Computed values

Crystal, Space group, Case, Functional, Result
monoclinic InAgTeSe, Cc, "temperature: 300, bands: hse06, carriers: holes, doping: 19", phonons at Γ and the response to a field (r2SCAN+rVV10), "static permittivity, as AMSET was given it 11.9; polar phonon's effective energy 21 meV"
tetragonal PdY2Sb2, P-4m2, -, r2SCAN+rVV10, width of the hyperbolic range of photon energy 0.00 eV; chroma C* 1; lightness L* 68.7; redness a* 0.00; yellowness b* -1; least plasma energy over polarisations 2.01 eV